Simulation summary

When an In atom (bonded to 5 O at 2.08 to 2.19 Å) in a-InGaZnO4 obtained at a quenching rate of 3 K ps⁻¹ (quenched structure 2, no defects) is calculated with r2SCAN meta-GGA (remark: such values missed their lab check, which had only other elements; a learned potential made the glass), the quadrupole coupling C_Q of ¹¹⁵In is -139 MHz and the field-gradient asymmetry η is 0.81.

When MoO2Cl2 adsorbed on a full inhibitor layer of methanesulfonic acid (bound by MeSO3H + NH2* → CH3SO3* + NH3; 3.4 per nm²), less one molecule per cell, on non-crystalline Si3N4 with 4.3 surface NH2 and 4.3 surface NH per square nanometer (in-plane cell area 1.16 nm²) is calculated with transition-state theory on ωB97M-V//r²SCAN+rVV10 (remark: not checked against measurements; one patch of a glass that a learned potential made; the slab has a lower form; with estimated vibrations), the Arrhenius activation energy of molecular desorption (400 °C) is 1.08 eV, the log10 of the rate constant of molecular desorption in s⁻¹ (250 °C) is 7.8, the log10 of the rate constant of molecular desorption in s⁻¹ (400 °C) is 10.1 and the log10 of the rate constant of molecular desorption in s⁻¹ (550 °C) is 11.6.

When an N atom (in a molecule with no bond to the surface; bonded to 2 C and Si; accepting an H bond from O) of intact adsorbed trimethyl(pyrrolidino)silane on OH-terminated α-cristobalite SiO2(101) bearing 4.9 single Si–OH groups per square nanometer (adsorbate coverage of 0.61 per nm²) is calculated with r²SCAN on r²SCAN+rVV10 geometries, the Bader charge of N (ground state) is -1.46 e, the Bader charge of N (with the core hole, counting its charge) is -1.30 e and the adsorbate's gain of Bader electrons with the core hole (which overstates the charge transfer) is 0.11.

We ran rev-vdW-DF2 on CoO(Me-amd) adsorbed on Co(0001) (Me-amd: N,N'-dimethylacetamidinate) (remark: this method missed its lab check) and found that its formation energy (against Co(s), CH4(g), NH3(g), H2O(g) and H2(g)) is 3.66 eV.